{"formula": "HBr adsorbed on F-terminated Si(111), with one F on each top Si atom", "case": "coverage 0.87 per nm², intact", "xc": "RPBE-D3//r²SCAN+rVV10", "remark": "not checked against measurements; an idealized termination", "electronic adsorption energy ΔE_ads, exothermic negative [eV]": -0.10}
{"formula": "PH3/α-cristobalite SiO2(101) with 4.9 Si–H nm⁻²", "case": "coverage 0.61 per nm², intact", "xc": "HSE06-D3//r²SCAN+rVV10", "remark": "not checked against measurements", "electronic adsorption energy ΔE_ads, exothermic negative [eV]": -0.24}